BaCF (space group C2/m, monoclinic)
functional: r2SCAN shifted to the HSE06 gap
n(589 nm) at 34° from the a axis: 1.67
b-axis refractive index at 589 nm: 1.67
principal index of refraction at λ = 589 nm with vibration direction 29° from c: 1.82

C13H17NO2S (space group P-1, triclinic)
functional: r2SCAN+rVV10 shifted to the HSE06 gap
refractive index nearly perpendicular to (100) at a wavelength of 589 nm: 1.55
principal index of refraction at λ = 589 nm with vibration direction 25° from c: 1.83
index of refraction at 35° to the b-axis for a wavelength of 589 nm: 2.01